Computed values

[PBEsol] HfPtPdAu (I-4m2): density of states within about 0.2 eV of the Fermi level = 0.284 states/eV per atom, mean Fermi velocity = 6.653 10⁵ m/s, shear modulus (Hill average) = 87.28 GPa, Young's modulus (Hill average) = 230.4 GPa, elastic constant C11 = 283.9 GPa, elastic constant C12 = 179.0 GPa